Computed values

Formula & System & Method & Remark & Number of broken back bonds in the cell \\
\hline
bare 2×2-reconstructed Si(111) containing adatoms and rest atoms, following chlorine adsorption to 11.7 × 10¹⁴ cm⁻² & surface area of 1.53 nm² per cell & r²SCAN+rVV10 & a rebuilt layer, which a real surface needn't reach & 10 \\
W(110), with half a layer of O in threefold hollows (2×1), after adsorbing 3.5 F per nm² & 1.13 nm² cell & r²SCAN+rVV10 & - & 0 \\
hydroxylated α-Al2O3(1-102), with 4.1 terminal OH and 4.1 bridging OH per nm², after adsorbing 4.9 HCl per nm² & 1.22 nm² cell & r²SCAN+rVV10 & the starting surface has a lower form & 0 \\